Calculated properties

Mg2CuAs2O8 in P-1 was studied in AM05 (remark: doubtful), where its directionally averaged hole effective mass (harmonic mean) equals 3.384 m_0.
Within LDA, C2I4O2Pt2 in C2/c (remark: doubtful: it relaxed to a cell whose proportions differ from the given one's by over 8%) is found to have a directionally averaged hole effective mass (harmonic mean) of 1.441 m_0.
Ge4S3SnTe2 in No. 160 ((0001) plane strained biaxially by +1.6%) was studied in r2SCAN (remark: doubtful), where its directionally averaged hole effective mass (harmonic mean) equals 0.353 m_0.
C4H4GaI3N2 in P-1 (-3.6% biaxial strain in the (010) plane) was studied in HSE06+D3(BJ) (remark: doubtful), where its directionally averaged hole effective mass (harmonic mean) equals 1.594 m_0.
Within PBEsol, Mg4ZnSSe4 in P1 (-3% uniaxial strain along [001], other dimensions held) is found to have a directionally averaged hole effective mass (harmonic mean) of 0.492 m_0, a strain energy of 5.936 meV per atom and a uniaxial stress (tension positive) of -2.527 GPa.
oxygen difluoride in No. 62 (at 6 GPa) was studied in rev-vdW-DF2 (remark: doubtful), where its directionally averaged hole effective mass (harmonic mean) equals 3.522 m_0.
Within PBEsol, AsCoO4 in No. 10 is found to have a directionally averaged hole effective mass (harmonic mean) of 4.147 m_0.
Within r2SCAN, Bi3CuNa2S8Zr in No. 12 is found to have a directionally averaged hole effective mass (harmonic mean) of 0.441 m_0.
InNb2Rh2Sb in No. 122 was studied in LDA (remark: doubtful: the gap is so narrow that the bands may be inverted), where its directionally averaged hole effective mass (harmonic mean) equals 0.228 m_0.
Within r2SCAN, CaO8P2Zr in No. 12 (remark: doubtful) is found to have a directionally averaged hole effective mass (harmonic mean) of 3.556 m_0.
Pb3Zn5S6Te2 in P3m1 (on the lattice of Cd3Zn5S6Te2) was studied in HISS+SOC (remark: doubtful), where its directionally averaged hole effective mass (harmonic mean) equals 0.322 m_0.
Within PBEsol, keatite (SiO2) in P43212 (-4.5% uniaxial strain along [110], other dimensions held) (remark: doubtful) is found to have a directionally averaged hole effective mass (harmonic mean) of 3.639 m_0 and a strain energy of 13.88 meV per atom.
Hf2PtS6 in No. 164 was studied in r2SCAN+D3(BJ), where its directionally averaged hole effective mass (harmonic mean) equals 0.966 m_0, its GH equals 30.30 GPa, its Young's modulus (Voigt–Reuss–Hill average) equals 73.80 GPa, its c11 equals 170.2 GPa and its c12 equals 37.49 GPa.
Within MS-PBEl, Ag2Al2S3Te in No. 5 (-0.8% uniaxial deformation along [001]) (remark: doubtful) is found to have a directionally averaged hole effective mass (harmonic mean) of 1.389 m_0.
Within MGGAC, SnSi5N8 in Pm is found to have a directionally averaged hole effective mass (harmonic mean) of 1.214 m_0 and a 50th-percentile optical transition energy of 10.65 eV.
Within rev-vdW-DF2, SbCl5 in P63/mmc (remark: doubtful) is found to have a directionally averaged hole effective mass (harmonic mean) of 3.835 m_0.
Cd4S3Se in No. 6 ([100]–[001] shear strain: +4.5%) was studied in PBEsol, where its directionally averaged hole effective mass (harmonic mean) equals 0.343 m_0, its strain energy equals 2.308 meV per atom and its tangential stress equals 0.637 GPa.
MgNa2S4Sn in No. 111 was studied in r2SCAN (remark: doubtful: two programs disagree under PBEsol), where its directionally averaged hole effective mass (harmonic mean) equals 1.501 m_0.
C4H12Sn in No. 62 was studied in rVV10 (remark: doubtful), where its directionally averaged hole effective mass (harmonic mean) equals 4.887 m_0.
Within PBEsol, BeCl6GeKNa in No. 146 ((0001)-plane biaxial strain: +2%, cell clamped out of plane) (remark: doubtful) is found to have a directionally averaged hole effective mass (harmonic mean) of 4.567 m_0.
C2H6Hg in P21/c was studied in r2SCAN+D3(BJ) (remark: doubtful), where its directionally averaged hole effective mass (harmonic mean) equals 2.147 m_0.
CaHfN2 in No. 59 was studied in PBEsol, where its directionally averaged hole effective mass (harmonic mean) equals 0.582 m_0.
Within PBEsol+D3(BJ), Cd3S4Zn in No. 6 is found to have a directionally averaged hole effective mass (harmonic mean) of 0.348 m_0.
Within rVV10, C3H5N3O8 in Cmc21 (remark: doubtful) is found to have a directionally averaged hole effective mass (harmonic mean) of 7.573 m_0.
F3IK2Pd in No. 38 was studied in PBEsol (remark: doubtful), where its directionally averaged hole effective mass (harmonic mean) equals 0.825 m_0.
C2H4O2 in Pna21 was studied in r2SCAN+D3(BJ) (remark: doubtful), where its directionally averaged hole effective mass (harmonic mean) equals 4.660 m_0.
NaO5PZr in No. 15 was studied in PBEsol (remark: doubtful), where its directionally averaged hole effective mass (harmonic mean) equals 0.845 m_0.
Ag2HgGeS2Se2 in Fmm2 was studied in MGGAC (remark: doubtful), where its directionally averaged hole effective mass (harmonic mean) equals 0.855 m_0.
RbKNaSb in P-6m2 was studied in TASK, where its directionally averaged hole effective mass (harmonic mean) equals 1.109 m_0.
Ga2O5Sr2 in No. 71 was studied in r2SCAN (remark: doubtful), where its directionally averaged hole effective mass (harmonic mean) equals 1.931 m_0.
AgAuLiTaTe4 in No. 16 was studied in r2SCAN (remark: doubtful), where its directionally averaged hole effective mass (harmonic mean) equals 0.527 m_0.
Al2BaO8Sn2 in No. 147 was studied in LAK, where its directionally averaged hole effective mass (harmonic mean) equals 7.556 m_0.